Computed values

According to RPBE, an individual Mo ad-atom on Mo(110) whose topmost layer has one in four atoms replaced by W (remark: the same calculation in r2SCAN+rVV10 missed its lab check on metal adatoms; the added element's arrangement is assumed) has an adsorption energy from the free atom (negative if bound) of -4.764 eV.

According to harmonic transition-state theory on rev-vdW-DF2, dissociation of adsorbed CH3CH2CHC into CH3CHCHC* and H* on Al-terminated RuAl(100) (remark: this method missed its lab check on barriers) has a log10 of the forward rate constant in s⁻¹ (200 °C) of 2.9, a log10 of the forward rate constant in s⁻¹ (300 °C) of 4.6, a log10 of the forward rate constant in s⁻¹ (400 °C) of 5.8 and a log10 of the backward rate constant in s⁻¹ (300 °C, per site at unit coverages) of 3.4.

At the r2SCAN level, wurtzite GaN alloyed with Ca and Ti at 8.33% and 8.33% of the cation sites, respectively (zero pressure, one Ga40Ca4Ti4N48 SQS, single-domain state) (remark: not checked against measurements) shows an elastic constant C11 of 302 GPa, an elastic constant C12 of 130 GPa, an elastic constant C13 of 104 GPa, an elastic constant C33 of 303 GPa and an elastic constant C44 of 81 GPa.

According to detailed balance with unit sticking on r2SCAN+rVV10//rev-vdW-DF2, C6H6(ads) on W(110) (remark: the same calculation in rev-vdW-DF2 missed its lab check on binding energies) has a log10 of the desorption rate constant in s⁻¹ (200 °C) of -14.9, a log10 of the desorption rate constant in s⁻¹ (300 °C) of -9.3 and a log10 of the desorption rate constant in s⁻¹ (400 °C) of -5.5.

According to harmonic transition-state theory on rev-vdW-DF2, the reaction CH3C(O)CHC(O)CH2O* + O* → CH3C(O)CHC(O)CHO* + OH* on Cu(111) (remark: this method missed its lab check on barriers) has a log10 of the forward rate constant in s⁻¹ (200 °C, per site at unit coverages) of 6.6, a log10 of the forward rate constant in s⁻¹ (300 °C, per site at unit coverages) of 7.7, a log10 of the forward rate constant in s⁻¹ (400 °C, per site at unit coverages) of 8.5 and a log10 of the backward rate constant in s⁻¹ (300 °C, per site at unit coverages) of 5.2.

At the r2SCAN+rVV10//rev-vdW-DF2 level, NH3 on C2H5/Ru(10-15) at a precoverage of 5.9 C2H5/nm² (surface cell area 1.35 nm²) (remark: the same calculation in rev-vdW-DF2 missed its lab check on clean surfaces; the layer has a lower arrangement that the search missed; the search may have missed a lower arrangement of the layer) shows an adsorption energy (negative if bound) of -0.92 eV and a change in adsorption energy from the clean surface (positive if weaker) of 0.57 eV.

At the HSE06-D3//r2SCAN+rVV10 level, SiH3(NMe2) adsorbed on Si(100)-(2×1), with one OH and one H on each dimer, and every OH on the same side of the row (coverage 0.85 × 10¹⁴ cm⁻², molecular state) (remark: not checked against measurements) shows an adsorption energy (negative if bound) of -0.67 eV.

According to r2SCAN+rVV10, polar orthorhombic (Pca2_1) Hf0.5Zr0.5O2, Al on 6.25% of cation sites, Ce on 3.12% of cation sites, compensating O vacancies on 1.56% of O sites (zero external stress, single Zr15Hf14Al2CeO63 SQS cell, concerted ferroelectric switching by O migration across the cation layers via Pbcm) has a volume per cation site (at the transition state) of 32.38 Å³ and a calculated band gap (at the transition state) of 1.9 eV.

At the r2SCAN+rVV10 level, the etch step (*O)2SiF2 + HF(g) → (*O)SiF3 + *OH (HF breaking the Si-O back bond, with a neighbouring group of the surface as the proton's relay) on hydroxylated α-quartz SiO2(0001) surface with a geminal silanol density of 9.7 OH/nm² (1.44 nm² surface cell) (remark: this method missed its lab check on barriers; a higher saddle may lie on the way; the saddle covers only a later part of the step) shows an activation barrier (from the adsorbed state) of 1.04 eV and a transition-state energy (relative to the separated reactants) of 0.47 eV.

According to LAK ΔSCF on r2SCAN geometries, an In atom (with a share of the trapped electrons; neighbours O at 2.19, 2.21, 2.32, 2.36 and 2.38 Å; nearest metal In at 2.89 Å; 3.18 Å from the defect) at interstitial H (charge -1; as a hydroxyl; nearest metals In at 2.7 Å, In at 2.7 Å, In at 2.8 Å, In at 3.0 Å and In at 3.1 Å) in a-In2O3 (remark: not checked against measurements; a learned potential made the glass; it may ionize in a larger cell; metals trap two of the electrons, and in HSE06 such forms are almost never as stable as charge +1; without the cell's charged background, about 0.2 eV higher per unit of positive charge) has a core-level In 3d binding-energy shift (relative to its element's mean in the defect-free film) of -0.22 eV.

At the r2SCAN + spin-orbit coupling level, hexagonal rhenium diboride (P6_3/mmc) (r2SCAN-relaxed structure) shows a ballistic conductance per area (across the (0001) plane) of 0.892 ×10¹⁵ S/m², a ballistic conductance per area (across the (10-10) plane) of 0.464 ×10¹⁵ S/m², a ballistic conductance per area (across the (11-20) plane) of 0.456 ×10¹⁵ S/m² and a ballistic conductance per area (across the (10-11) plane) of 0.573 ×10¹⁵ S/m².

At the HSE06 (relaxed in HSE06) level, a single N-for-O substitution in an amorphous oxide with cation composition In:Ga:Zn = 1:1:4 (O site initially coordinated by four Zn (1.94, 1.99, 2.01, 2.02 Å), Fermi level at the CBM, chemical potentials from ½N2 and ½O2) (remark: a learned potential made the glass; not checked against measurements, and a related check on crystals missed; one site in one model; may include the glass's own relaxation) shows a formation energy (charge 0) of 4.52 eV and a formation energy (charge -1) of 3.78 eV.

At the HISS level, a hole-induced peroxide defect (self-trapped holes, net charge +2) in amorphous In-Ga-Zn oxide of atomic ratio In:Ga:Zn = 3:2:1 (on atoms within a few Å of an O site at the top of the valence band, originally bonded to Zn at 1.90 Å, Ga at 1.90 Å, Zn at 1.97 Å, In at 2.18 Å, Fermi level at the conduction band minimum, against the perfect film) (remark: a learned potential made the glass; not checked against measurements, and a related check on crystals missed; one site in one model) shows a formation energy (charge +2) of 3.97 eV.

According to RPBE-D3//r2SCAN+rVV10, CF2 on amorphous Al2O3 with 7.2 OH/nm² (coverage 0.90 × 10¹⁴ cm⁻², molecular state) (remark: not checked against measurements; one small patch, and a learned potential made the glass; the surface is metastable, as it has a lower form; at best metastable, as a reacted form is lower in r2SCAN+rVV10; a bond of the surface opens) has an adsorption energy (negative if bound) of -0.91 eV.

According to ωB97M-V/SMD//B3LYP-D4, the aqueous cleavage of the Si-C bond of SiF3-CH(SiH3)2 (a cluster model of SiC or SiCO) by HF2⁻ (3 further explicit waters, etchant at 1 mol/L, associative path) (remark: this method missed its lab check) has an electronic energy of the product complex relative to the separated reactants of -196.0 kJ/mol.

According to ωB97X-D3(BJ), gaseous GeS⁺ (doublet, cation of: germanium monosulfide) has a zero-point energy of 0.030 eV and a harmonic wavenumber of 488 cm-1.

At the HSE06 level, H_i at the SiO2/GaN interface for both polarities of GaN (in a-SiO2, 0.1 Å from the SiO2/GaN(000-1) interface (N face, interface 2), bound to 1 N for q = +1 and 1 Si for q = -1) (remark: one site in one model; one charge is only metastable; this method missed its lab check; includes rebonding) shows a mass-weighted displacement ΔQ between the charge states (+1/-1) of 9.7 amu^½ Å.

According to B2GP-PLYP-D3(BJ)//ωB97X-D3(BJ), the gas-phase dissociative ionization e⁻ + MnMe(CO)3 → Mn(CO)3⁺ + CH3 + 2 e⁻ (remark: not checked against measurements; a ground state's spin is unsure) has a thermochemical threshold energy at 0 K of 9.45 eV.

According to r2SCAN, the C11b MoSi2(110) / 4 atomic planes of hcp Ti(0001) / C11b MoSi2(110) junction (listed from the bottom up, matched at 3:7:3 surface cells, strained by up to 0.6%, each crystal's close-packed rows turned from the last one's by 19° then 19°) (remark: an idealized interface) has an interlayer spacing (between the Ti and the upper MoSi2) of 2.30 Å, a shortest Ti-Si distance (between the Ti and the upper MoSi2) of 2.44 Å and a shortest Ti-Mo distance (between the Ti and the upper MoSi2) of 2.61 Å.

According to ωB97X-D3(BJ), the first-order saddle point along the gas-phase oxidative-addition pathway from RhCl(CO) + CH4 to RhH(CH3)Cl(CO) (on the singlet potential energy surface) has a magnitude of the imaginary frequency of 863 cm-1 and a total Hirshfeld charge on the first reactant's atoms of -0.07 e.

According to r2SCAN+rVV10, a freestanding ZrO2 membrane with (111) faces and 5 cation layers, derived from the polar oIII polymorph (Pca2_1) (slab at +1.5% equibiaxial strain, polar axis along [001], coverage of 1 OH⁻ (positive face) and 1 H⁺ (negative face) per 47 Å²) (remark: not checked against measurements) has a mean cation Bader charge in cation layer 1 (counted from the polarization's positive face) of 2.65 e, a mean cation Bader charge in cation layer 2 (counted from the polarization's positive face) of 2.68 e, a mean cation Bader charge in cation layer 3 (counted from the polarization's positive face) of 2.69 e, a mean cation Bader charge in cation layer 4 (counted from the polarization's positive face) of 2.68 e and a mean cation Bader charge in cation layer 5 (counted from the polarization's positive face) of 2.65 e.

According to r2SCAN on HSE06 geometries, oxygen-site sulfur in IGZO (InGaZnO4) (P2/m) (Ga and Zn ordered in rows, charge +1, spin 1/2, on the O site with 2 Ga and 2 Zn at a mean 2.03 Å, about Cs symmetry, nucleus: S with 2 Ga at 2.25 Å and 2 Zn at 2.27 to 2.46 Å, part of the defect and with the most spin) (remark: this charge is never the stable one; the isotropic part lacks core polarization) has an isotropic ³³S hyperfine coupling a of 52.6 MHz and an axial ³³S hyperfine coupling b (A∥ = a + 2b) of 52.4 MHz.

At the r2SCAN level, Si on Ag's site in Ag (Fm-3m) (remark: the same calculation in PBEsol missed its lab check) shows a relaxation volume of -2.8 Å³, a slope of the formation energy with tensile biaxial strain in the (111) plane of 19 meV/% and a slope of the formation energy with tensile strain under uniaxial stress along [100] of 3 meV/%.

At the r2SCAN+rVV10 level, the 4-cation-layer unsupported (112) slab of anatase TiO2 (space group I41/amd) (clean slab) (remark: the same calculation in HSE06 missed its lab check; the k-mesh can miss a band edge) shows an ionisation energy (from the bulk band edge, mean of both faces) of 8.16 eV.